With r²SCAN, we obtain for the (10-1) surface of Bi2MgMnO6 (P21/c) a γ_surf of 1.1 J/m2. Calculations on InY3N2(10-12) surface (P6_3/mmc) with r²SCAN yield a γ_surf of 1.2 J/m2.